* C2NZr6 (space group P42/mnm), (101)-oriented surface, 9.5 Å thin film: HISS E_vac − EF 3.17 eV